| Formula | Space group | Case | Method | Remark | Result |
|---|---|---|---|---|---|
| α-cristobalite SiO2(101) with 4.9 single silanols per nm² | - | band of the O-H stretch of OH bonded to Hf (the lower in wavenumber of 2 such; one mode per cell) at the reacting site after the step Hf-O-H* + SiMe3(NMe2) → Hf-O-SiMe3* + HNMe2 (earlier: HfCl4 binds at O-H and loses Cl as HCl, then H2O replaces the grafted group's Cl with OH, releasing HCl (three times)), 1.6 nm² cell | rev-vdW-DF2 | such values missed their lab check in r2SCAN+rVV10; another conformer than in r2SCAN+rVV10; the product may have lower forms | harmonic wavenumber 3687 cm-1 |
| hydroxylated (-111) face of monoclinic-phase HfO2 with singly coordinated OH at 2.3 nm⁻² and bridging OH at 2.3 nm⁻² | - | gain peak (mostly the wag of CH2 bonded to C and Si) in the infrared difference spectrum (after less before, reacting groups only, field normal to the surface, 20 cm-1 line width) of the step O-H* + Si(nPr)Cl3 → O-Si(nPr)Cl2* + HCl, 1.3 nm² cell | r2SCAN+rVV10 | such values missed their lab check in r2SCAN+rVV10; the product may have lower forms | harmonic wavenumber 1215 cm-1 |
| Si(111) slab with H atoms on the remaining surface sites | - | band of the antisymmetric deformation of GeH3 bonded to Si (4 modes per cell) at the reacting site after the step Ge2H6(g) → GeH3* + GeH3* (at two neighbouring top atoms (bare Si and bare Si)), 1.2 nm² cell | r2SCAN+rVV10 | the product may have lower forms | harmonic wavenumber (intensity-weighted mean) 876 cm-1; harmonic wavenumber with D in place of H 623 cm-1 |
| gallium monoarsenide (GaAs) | - | H(i)–Te(As) center, charge 0, C3v symmetry, local vibrational mode: the highest of 2, mainly a stretch of Ga-H | HSE06 at r2SCAN's lattice | - | harmonic wavenumber (64-site cell, one k-point) 1658 cm-1 |
| wurtzite GaN | P63mc | Li on Ga's site next to P on N's site, charge -2, C3v symmetry, local vibrational mode: the 3rd highest of 7, mostly of atoms other than the defect's Li, 2-fold degenerate | HSE06 at r2SCAN's lattice | may lie within the host's longitudinal optical band | harmonic wavenumber 753 cm-1 |
| alpha-Al2O3 | R-3c | C on Al's site next to Si on Al's site, charge -1, C1 symmetry, local vibrational mode: the 2nd highest of 5 | HSE06 at r2SCAN's lattice | its lab check passed, but had no case like this | harmonic wavenumber 1069 cm-1 |
| rhombohedral perovskite lanthanum aluminium oxide | - | N(O)–Mg(Al) center, charge +2, C1 symmetry, local vibrational mode: the highest of 2 found about its light atoms | RPBE at r2SCAN's lattice | its lab check passed, but had no case like this | harmonic wavenumber 886 cm-1 |
| bare Cu(110) | - | band of the Mo-Cl stretch of Cl bonded to Cu and Mo (one mode per cell) at the reacting site after the step MoO2Cl2 → MoO2Cl* + Cl*, 1.1 nm² cell | r2SCAN+rVV10 | such values missed their lab check in r2SCAN+rVV10; the product may have lower forms | harmonic wavenumber 331 cm-1 |
| β-Si3N4(0001) with 6.0 NH2 and 6.0 NH per nm² | - | band of the symmetric Si-O stretch of O bonded to C and Si (mixed with the Si-C stretch of CH2 bonded to C and Si; skeletal bend at Si bonded to C, N and two O; the higher in wavenumber of 2 such; one mode per cell) at the reacting site after the step N-H* + Si(nPr)(OMe)3 → N-Si(nPr)(OMe)2* + MeOH, 1.5 nm² cell | r2SCAN+rVV10 | such values missed their lab check in r2SCAN+rVV10; the product may have lower forms | harmonic wavenumber 768 cm-1; harmonic wavenumber with D in place of H 708 cm-1 |
| pristine Mo(110) slab | - | band of the Zn-C stretch of CH2 bonded to C and Zn (one mode per cell) at the reacting site after the step ZnEt2 → ZnEt* + Et*, 1.1 nm² cell | rev-vdW-DF2 | such values missed their lab check in r2SCAN+rVV10; the product may have lower forms | harmonic wavenumber 483 cm-1 |
| pristine Ir(111) slab | - | band of the C-C stretch of CH bonded to two C and Ir (mixed with the bend of CH bonded to two C and Ir; the 2nd highest in wavenumber of 3 such; one mode per cell) at the reacting site after the step RuCp2 → Ru(C5H5)* + C5H5*, 1.0 nm² cell | r2SCAN+rVV10 | such values missed their lab check in r2SCAN+rVV10; the product may have lower forms | harmonic wavenumber 1275 cm-1 |
| A-lanthanum sesquioxide | - | H(i)–Sr(La) center, charge 0, C1 symmetry, local vibrational mode: the 3rd highest of 3, a bend or wag of H across its bond to O | PBEsol at r2SCAN's lattice | may lie within the host's longitudinal optical band | harmonic wavenumber 641 cm-1 |
| 4H-carborundum | - | P(Si)–Cl(C) center, 4H polytype, charge 0, Cs symmetry, local vibrational mode: the highest of 3, mostly of atoms other than the defect's P, in a phonon gap | r2SCAN | its lab check passed, but had no case like this | harmonic wavenumber 673 cm-1; harmonic wavenumber (¹³C in place of ¹²C at a C 1.81 Å from the defect's P) 655 cm-1 |
| germanium (100)-(2×1) surface with one SH group and one hydrogen atom per dimer and the groups lined up on one side of the row | - | band of the Ge-S stretch of S bonded to Ge and Hf (mixed with the Hf-S stretch of S bonded to Ge and Hf; one mode per cell) at the reacting site after the step S-H* + Hf(NMe2)4 → S-Hf(NMe2)3* + HNMe2, 1.3 nm² cell | PBEsol | the product may have lower forms | harmonic wavenumber 394 cm-1 |
| monoclinic gallium sesquioxide | - | Si(Ga)–Be(Ga) center, charge 0, at a 4-fold site of Ga, C1 symmetry, local vibrational mode: the highest of 4, mainly a stretch of O-Si | HSE06 at r2SCAN's lattice | its lab check passed, but had no case like this | harmonic wavenumber 912 cm-1 |
| a-InGaZnO4 (6.9 OH/nm²) | - | band of the O-H stretch of weakly hydrogen-bonded OH bonded to Ga (one mode per cell) at the reacting site before the step O-H* + MoO2Cl2 → O-MoO2Cl* + HCl, 1.2 nm² cell | rev-vdW-DF2 | such values missed their lab check in r2SCAN+rVV10; one small patch, and a learned potential made the glass | harmonic wavenumber 3661 cm-1 |